formula & symmetry & system & functional & result \\
\hline
CSi3 & P3m1 & - & GFN1-xTB (tight binding) & cell volume per atom 16.3 Å3/atom \\
Co$_4$TiSiO$_8$ & #1 & - & PBE+U & cell volume per atom 10.4 Å3/atom \\
InGa3Al2N6 & P3m1 & +2.25% biaxial strain in the (0001) plane & DFT (PBE) & a-axis lattice constant 3.314 Å; lattice parameter c 15.73 Å; density ρ 5.129 g/cm3; mean nearest-neighbor separation 1.964 Å; min. Ga–1NN distance 1.978 Å; maximum distance from Ga to its first-shell neighbors 2.012 Å \\
ordered TlCl$_{0.5}$I$_{0.5}$ & #38 & -1.5% [100] uniaxial strain & DFT (PBEsol) & maximum distance from Cl to its first-shell neighbors 2.920 Å; mean ε$_{trans}$ 0.585 % \\